Q: What does ωB97M-V on a saddle from the learned potential OrbMol-v2 give for the gas-phase oxidative addition Cu(hfac) + H2 → CuH2(hfac) (hfac: hexafluoroacetylacetonate) (remark: not checked against measurements; DFT didn't confirm this saddle)?
A: The transition-state electronic energy relative to the separated reactants (triplet path, step 2 of 2) is 388.9 kJ/mol.

Task: estimate the ωB97M-V on a saddle from the learned potential OrbMol-v2 result for the gas-phase oxidative addition RuCl4 + NH3 → RuH(NH2)Cl4 (remark: not checked against measurements; DFT didn't confirm this saddle; a ground state's spin is unsure).
Answer: transition-state electronic energy relative to the separated reactants (triplet path) 226.5 kJ/mol

Task: estimate the ωB97M-V on a saddle from the learned potential OrbMol-v2 result for the silylation channel of the gas-phase IrCl(CO)3 + Si2H6 reaction leading to Ir(SiH3)(CO)3 + SiH3Cl (remark: not checked against measurements; DFT didn't confirm this saddle).
Answer: singlet TS electronic energy with respect to the isolated reactants 39.3 kJ mol⁻¹

Q: What does r2SCAN-D4 on a saddle from the learned potential OrbMol-v2 give for the addition reaction RuO4 + BH3 → RuH(O)3(BH2O) in the gas phase (remark: not checked against measurements; DFT didn't confirm this saddle)?
A: The electronic energy of the transition structure in step 1 of the 2-step singlet mechanism referenced to the isolated reactants is -53.7 kJ mol⁻¹.

Q: What does r2SCAN-D4 on a saddle from the learned potential OrbMol-v2 give for the gas-phase oxidative addition MoCl4 + H2 → MoH2Cl4 (remark: not checked against measurements; DFT didn't confirm this saddle)?
A: The transition-state electronic energy relative to the separated reactants (triplet path) is 246.1 kJ/mol.

Q: What does PW6B95-D3(BJ) on a saddle from the learned potential OrbMol-v2 give for the silylation channel of the gas-phase In(CH3)3 + Si2H6 reaction leading to In(SiH3)(CH3)2 + SiH3CH3 (remark: not checked against measurements; DFT didn't confirm this saddle)?
A: The singlet TS electronic energy with respect to the isolated reactants is 125.8 kJ mol⁻¹.

Task: estimate the PBE0-D3(BJ) on a saddle from the learned potential OrbMol-v2 result for the gas-phase exchange reaction of cobalt acetylacetonate, Co(acac)2, with AlH3 yielding CoH(acac) and AlH2(acac) (acac: acetylacetonate) (remark: not checked against measurements; DFT didn't confirm this saddle).
Answer: transition-state electronic energy relative to the separated reactants (quartet path, step 1 of 2) -93.9 kJ/mol

Task: estimate the PW6B95-D3(BJ) on a saddle from the learned potential OrbMol-v2 result for the gas-phase protolysis MoH2Cp2 + N2H4 → MoH(NH2NH)Cp2 + H2 (remark: not checked against measurements; DFT didn't confirm this saddle).
Answer: electronic energy of the transition structure in step 2 of the 2-step singlet mechanism referenced to the isolated reactants 220.0 kJ mol⁻¹

Q: What does PW6B95-D3(BJ) on a saddle from the learned potential OrbMol-v2 give for the gas-phase oxidative addition IrCp(CO) + CH4 → IrH(CH3)Cp(CO) (remark: not checked against measurements; DFT didn't confirm this saddle; strong spin-orbit coupling is left out)?
A: The electronic energy of the transition structure in step 2 of the 2-step singlet mechanism referenced to the isolated reactants is -60.3 kJ mol⁻¹.

Q: What does PW6B95-D3(BJ) on a saddle from the learned potential OrbMol-v2 give for the gas-phase oxidative addition RhCl(PF3)2 + HI → RhHClI(PF3)2 (remark: not checked against measurements; DFT didn't confirm this saddle)?
A: The electronic energy of the transition structure in step 2 of the 2-step singlet mechanism referenced to the isolated reactants is -72.6 kJ mol⁻¹.

Q: What does ωB97M-V on a saddle from the learned potential OrbMol-v2 give for the gas-phase protolysis PtCl2(CO)2 + CH3OH → Pt(CH3O)Cl(CO)2 + HCl (remark: not checked against measurements; DFT didn't confirm this saddle)?
A: The electronic energy of the transition structure in step 2 of the 2-step singlet mechanism referenced to the isolated reactants is 67.0 kJ mol⁻¹.

Q: What does r2SCAN-D4 on a saddle from the learned potential OrbMol-v2 give for the gas-phase oxidative addition RhCp + H2 → RhH2Cp (remark: not checked against measurements; DFT didn't confirm this saddle)?
A: The transition-state electronic energy relative to the separated reactants (triplet path, step 1 of 2) is -1.2 kJ/mol and the transition-state electronic energy relative to the separated reactants (triplet path, step 2 of 2) is -90.9 kJ/mol.